DFT results

compound, space group, case, method, result
Fe2O(SO4)2(10-1) surface, C2/m, terminated by O over FeO2, r2SCAN+U, sphere-integrated magnetisation of the outermost iron atoms 3.71 μ_B
Ni2In-type MnNiGe(10-10) surface, -, terminated by NiGe over 2 Mn, r2SCAN, sphere-integrated magnetisation of the outermost manganese atoms 3.84 μ_B